Calculated properties

| formula | symmetry | theory | result |
|---|---|---|---|
| MgCe<sub>2</sub>N<sub>2</sub>Se<sub>2</sub> | C2/m | r2SCAN meta-GGA | conduction-band effective mass 23.00 mₑ |
| PtNi<sub>3</sub>Ca<sub>2</sub>Sb<sub>4</sub> | P-4m2 | r2SCAN meta-GGA | colour parameter L* 71; colour parameter a* 6; CIELAB b* 4; metric chroma C*<sub>ab</sub> 7 |
| C<sub>12</sub>H<sub>20</sub>Cl<sub>8</sub>N<sub>2</sub>Ni<sub>3</sub>O<sub>2</sub> | P-1 | HSE06 hybrid DFT | computed VBM–CBM gap 4.16 eV |
| AcCaAsH<sub>2</sub> | Cmcm | r2SCAN meta-GGA | conduction-band effective mass 0.35 mₑ |
| KCaMoCl6 | P-31c | r²SCAN+U+rVV10 shifted to the HSE06 gap | optical absorption edge at 1 μm⁻¹ (direct transitions only) 4.21 eV; computed onset–gap separation (E<sub>onset</sub> − E<sub>gap</sub>) 0.38 eV; optical absorption edge at 10 μm⁻¹ (direct transitions only) 5.47 eV; direct absorption coefficient at 589 nm 0.00 per μm; ideal solar cell efficiency η (thickness L = 0.5 μm, direct absorption) 0.0 % |
| Pd9AlSn2 | P4/mmm | r2SCAN meta-GGA | elastic constant C<sub>11</sub> 207 GPa; elastic constant C<sub>12</sub> 155 GPa; elastic constant C<sub>13</sub> 152 GPa; elastic constant C<sub>33</sub> 207 GPa; elastic constant C<sub>44</sub> 76.2 GPa; elastic constant C<sub>66</sub> 76.1 GPa |
| Sn<sub>2</sub>Al<sub>2</sub>PdIrY<sub>3</sub> | Amm2 | r2SCAN meta-GGA | imaginary dielectric function ε<sub>2</sub> (interband only) at 3 eV 13; imaginary dielectric function ε<sub>2</sub> (interband only) at 5 eV 8.6 |
| Bi<sub>4</sub>InAg<sub>3</sub>Ba<sub>2</sub> | P-4m2 | r²SCAN+rVV10 | first-neighbor distance r(Ag–Bi) 2.80 Å; first-neighbor distance r(In–Bi) 3.00 Å; first-neighbor distance r(Ba–Bi) 3.82 Å |